GGA-PBEsol run on CrCo7 [No. 123], -3% equibiaxial strain in (001) (remark: doubtful) finished: out-of-plane strain normal to (001) = 3.308 %
GGA-PBEsol run on V3Fe4 [I4/mmm], -1% biaxial strain in the (001) plane (remark: doubtful) finished: out-of-plane strain normal to (001) = 0.880 %
GGA-PBEsol run on FeSn4 [No. 124], +1.5% equibiaxial strain in (001) finished: out-of-plane strain normal to (001) = -1.358 %
r²SCAN run on Pd4Cu3Ge [No. 139], +2.4% equibiaxial strain in (001) finished: out-of-plane strain normal to (001) = -2.739 %
r²SCAN run on Ca2AuCu4As3 [No. 115], +1.2% equibiaxial strain in (001) finished: out-of-plane strain normal to (001) = -1.298 %
HSE run on distorted-rutile niobium dioxide [No. 88], +0.5% equibiaxial strain in (001) finished: out-of-plane strain normal to (001) = -0.384 %
r²SCAN run on C13H11Br2N2Sb [Cm], -1% biaxial strain in the (001) plane (remark: doubtful: the cell may not be fully relaxed) finished: out-of-plane strain normal to (001) = 1.190 %
r²SCAN run on NiCuAl2 [No. 123], +2% equibiaxial strain in (001) finished: out-of-plane strain normal to (001) = -2.196 %
r²SCAN run on HfAu5Zn4 [No. 123], +1% equibiaxial strain in (001) finished: out-of-plane strain normal to (001) = -1.481 %
r²SCAN run on Cu2ZnO4 [No. 88], +1.2% equibiaxial strain in (001) finished: out-of-plane strain normal to (001) = -1.011 %
GGA-PBEsol run on AgNi2VS4 [No. 111], +1% equibiaxial strain in (001) finished: out-of-plane strain normal to (001) = -0.576 %
r²SCAN run on ordered ZrTa1.5Nb0.5N [No. 99], -1.6% equibiaxial strain in (001) finished: out-of-plane strain normal to (001) = 1.504 %